First-principles data

formula; symmetry; method; refractive-index anisotropy Δn at 589 nm (when below the direct energy gap); real part of the refractive index at 589 nm (provided the direct gap exceeds the photon energy)
indium zirconium bromide In2ZrBr6; I4/m, No. 87; r2SCAN+rVV10 with independent particles and HSE06's gap, at 589 nm; 0.013; 2.39